Computed values

TlTcO₄ (thallium(I) pertechnetate) (I4₁/amd) by DFT-r2SCAN => density 4.97 g/cm³, energy relative to competing phases 25 meV/atom, E_coh 4.73 eV atom⁻¹